Calculated properties

crystal	symmetry	system	measured	method	remark	B<sub>0</sub> [GPa]
Al2OTe2	Imm2	-	-	PET-MAD-S 1.6+D3(BJ) (machine-learned potential)	doubtful: it relaxed to a cell whose proportions differ from the given one's by over 8%	23
hexagonal SrMgGa<sub>4</sub>	P-6m2	-	-	DFT-PBEsol	-	51
tetragonal Co<sub>3</sub>Pd<sub>2</sub>	P4/mmm	-	-	DFT-r2SCAN	-	196
tetragonal MnRh<sub>2</sub>Cd<sub>4</sub>	P4/mmm	on the lattice of MnRh2Ga4	-	DFT-PBEsol	-	305
Pt2NiSn	P4/mmm	-	-	PET-OMat-S (machine-learned potential)	-	182
TiB2	P6/mmm	on the lattice of CrB2	unstrained TiB2 (P6/mmm): bulk modulus 244 GPa	DFT-r2SCAN	-	353
tetragonal TiFe<sub>2</sub>Sn	P4/mmm	-	-	DFT-r2SCAN	-	198
ZrW2	P63/mmc	-	-	DFT-PBEsol	-	225
orthorhombic VPdCoNi	Pmmm	-	-	DFT-PBEsol	-	244
Zn4KAs3	P4/mmm, no. 123	-	-	PET-OMat-S (machine-learned potential)	-	28
V3Si5Ge	C2	-	-	DFT-r2SCAN	-	181
Ni7Cu2	P-62m	-	-	EAM (force field)	-	128
Sc2CuAgO4	P-6m2	-	-	DFT-r2SCAN	-	142
monoclinic Mn<sub>2</sub>Hg<sub>2</sub>SeTe<sub>3</sub>	Cm	-	-	MACE-MPA-0 (machine-learned potential)	-	41
orthorhombic MnCu<sub>5</sub>	Cmmm	-	-	MACE-MPA-0 (machine-learned potential)	-	126
monoclinic In<sub>2</sub>AlGa<sub>5</sub>P<sub>6</sub>Bi<sub>2</sub>	Pm	-	-	PET-MAD-S 1.6 (machine-learned potential)	-	61